Simulation summary

With PBEsol, we obtain for tetragonal RuNi$_{2}$Pt$_{2}$Pd [P4/mmm] (+2% biaxial strain in the (001) plane) an electronic DOS in a window of about ±0.2 eV centered on the Fermi energy of 1.552 states/eV per atom, a spin polarization ratio near the Fermi energy of -40.05 %, a maximum atom-resolved spin moment of 0.561 μB, an E$_{strain}$ of 9.284 meV atom⁻¹ and a half-trace of the in-plane stress tensor (compression negative) of 5.345 GPa. With PBEsol, we obtain for orthorhombic Ta$_{3}$W$_{2}$Mo$_{3}$ [Imm2] an electronic DOS in a window of about ±0.2 eV centered on the Fermi energy of 0.514 states/eV per atom.